Compound & Symmetry & Case & Theory & Remark & Result \\
\hline
PtPd$_{2}$Ge$_{4}$ & P$\bar{1}$ & - & GGA-PBEsol & - & density of states within about 0.4 eV of the Fermi energy 0.348 states/eV per atom \\
Nb$_{2}$GaN & P6$_{3}$/mmc & - & HSE & - & density of states within about 0.4 eV of the Fermi energy 0.354 states/eV per atom \\
Nb5Sn & Cmmm & (100) surface, 9.2 Å film & HSE03 & - & computed electronic band gap 0.00 eV \\
TaNb$_{2}$Ir & P4$_{2}$/mmc & neutral Ir$_\text{Ta}$, calculated in a cell of 32 atoms & r²SCAN & - & mean outward NN displacement Δr around the defect -0.009 Å; maximum displacement of a host atom from its unrelaxed position 0.056 Å \\
Pd$_{2}$AuSn$_{4}$ & C2/m & - & r²SCAN & - & lattice parameter a 7.570 Å; unit-cell parameter b 4.364 Å; unit-cell edge length c 9.651 Å; mass density 9.551 g/cm^3; ⟨d$_{NN}$⟩ 2.752 Å; mean bond length at the Pd site for 8-fold coordination 2.779 Å \\
TiWN$_{2}$ & P3m1 & (11$\bar{2}$0)-oriented surface, 4.6 Å thick & HSE & - & E$_{vac}$ − E$_{VBM}$ 3.54 eV \\
CaPb$_{2}$Br$_{6}$ & C2/m & - & r²SCAN+rVV10 & - & formation energy -1.67 eV/atom \\
Ga$_{3}$BN$_{3}$P & P3m1 & (11$\bar{2}$0)-oriented surface, 6.4 Å thick & WC & doubtful: it includes the strain energy of another functional's geometry & surface energy 1.56 J/m2 \\
SrPtWO$_{6}$ & P312 & (11$\bar{2}$0)-oriented surface, 10.5 Å thick & PET-OMAD-S (machine-learned potential) & - & surface energy 1.01 J/m2 \\
MoVSe$_{2}$Te$_{2}$ & P3m1 & - & rVV10 & - & density of states within about 0.4 eV of the Fermi energy 0.299 states/eV per atom; near-E$_{F}$ spin polarization -26.16 %; largest local magnetic moment (spin contribution) 0.865 μB \\
rock salt neptunium nitride & - & Ti$_\text{Np}$, sublattice concentration 1/16 & GGA-PBEsol & - & density of states within about 0.4 eV of the Fermi energy 1.876 states/eV per atom; near-E$_{F}$ spin polarization 66.54 %; M$_{tot}$ per cell 40.76 μB; largest local magnetic moment (spin contribution) 2.386 μB \\
Sc$_{3}$CoCu$_{2}$ & P4/mmm & Ti$_\text{Sc}$ (14-fold site), sublattice concentration 1/12 & r²SCAN & - & density of states within about 0.4 eV of the Fermi energy 0.617 states/eV per atom; near-E$_{F}$ spin polarization 8.24 % \\
Ir$_{5}$Al$_{6}$ & Immm & (001)-oriented surface, 19.0 Å thick & r²SCAN+rVV10 & - & density of states within about 0.2 eV of the Fermi energy 0.271 states/eV per atom \\
yttrium oxytungstate & P4$_{2}$/mnm & Ca$_\text{Y}$, sublattice concentration 1/8 & r²SCAN & - & substitution energy E$_{sub}$ 3.96 eV \\
Y$_{8}$ZnAs$_{3}$Te$_{4}$ & R$\bar{3}$m & Al$_\text{As}$, sublattice concentration 1/6 & r²SCAN & - & substitution energy E$_{sub}$ 3.56 eV \\
uranium nitride chloride & P4/nmm & (100)-oriented surface, 7.6 Å thick & MACE-MPA-0 (machine-learned potential) & - & surface energy 0.68 J/m2 \\
stannite copper cadmium tin selenide & I$\bar{4}$2m & Pb$_\text{Cu}$, sublattice concentration 1/8 & MACE-MPA-0+D3(BJ) (machine-learned potential) & - & substitution energy E$_{sub}$ 0.60 eV \\
Y$_{4}$Ag$_{3}$Zn & P4/mmm & (110)-oriented surface, 5.0 Å thick & r²SCAN & doubtful & density of states within about 0.2 eV of the Fermi energy 1.014 states/eV per atom \\
Ga3Al5As8 & Pm & neutral As vacancy (site 8 of 8), 32-atom cell, from the pure elements & GGA-PBEsol & - & E$_{form}$ 3.43 eV \\
CdZn$_{2}$Se$_{3}$ & P31m & (10$\bar{1}$0)-oriented surface, 12.2 Å thick & GGA-PBEsol & - & electron affinity (EA) 4.11 eV \\
beta-Al2TiO5 & Cmcm & Ru substituting for Ti, 16.7% Ru & HSE & doubtful: two programs disagree under PBEsol & largest local magnetic moment (spin contribution) 1.287 μB \\
KLiO & Cmce & (001)-oriented surface, 9.6 Å thick & WC & doubtful: it includes the strain energy of another functional's geometry & surface energy 0.93 J/m2 \\
Co$_{3}$B$_{2}$O$_{6}$ kotoite & - & Al$_\text{Co}$ (site 1 of 2), sublattice concentration 1/12 & r²SCAN+rVV10 & not the ground state & M$_{tot}$ per cell 32 μB; largest local magnetic moment (spin contribution) 2.622 μB \\
LiNbOsSn & F$\bar{4}$3m & (110)-oriented surface, 11.1 Å thick & vdW-DF3-opt1 & - & workfunction 4.10 eV \\
BST50 & Imm2 & - & r²SCAN & - & formation energy referenced to the Amm2 phases of BaTiO$_{3}$ and SrTiO$_{3}$ 10.10 meV atom⁻¹ \\
AuAl & P4/nmm & - & LDA & - & density of states within about 0.2 eV of the Fermi energy 0.280 states/eV per atom; average band velocity magnitude at E$_{F}$ 8.163 10⁵ m/s \\
Sr2Bi2O2Te3 & C2/m & - & vdW-DF2 & doubtful & directionally averaged hole effective mass (harmonic mean) 0.282 m_0 \\
SrCu$_{2}$Se$_{2}$ & P$\bar{3}$m1 & (11$\bar{2}$0)-oriented surface, 8.2 Å thick & HSE & - & surface energy 0.40 J/m2 \\
Co$_{3}$Cu & P4/mmm & (110)-oriented surface, 8.7 Å thick & MS-B86bl & - & workfunction 4.31 eV \\
Sc$_{2}$Pt$_{2}$In & P4/mbm & - & GGA-PBEsol & - & K$_{0}$ 128 GPa \\
Fe$_{4}$Pt$_{2}$Pd$_{3}$ & C2/m & (100)-oriented surface, 8.0 Å thick & HSE12s & - & magnetic moment 1.72 μB/atom \\
Mg3IrAu2 & P4/mmm & (110) surface, 8.8 Å film & HSE03 & - & computed electronic band gap 0.00 eV \\